According to r2SCAN, Li_Ga-B_Ga in GaN (gallium nitride) (charge -2, C1 symmetry, local vibrational mode: the 2nd highest of 8 found about its light atoms) (remark: further local modes may be missing; may lie within the host's longitudinal optical band) has a share of the mode's kinetic energy (on an N 1.55 Å from the defect's B) of 0.26, a share of the mode's kinetic energy (on the defect's B) of 0.24, a share of the mode's kinetic energy (on an N 1.69 Å from the defect's B) of 0.10, a share of the mode's kinetic energy (on an N 1.70 Å from the defect's B) of 0.05, a share of the mode's kinetic energy (on a nearby N) of 0.05 and a share of the mode's kinetic energy (on an N 1.72 Å from the defect's B) of 0.04.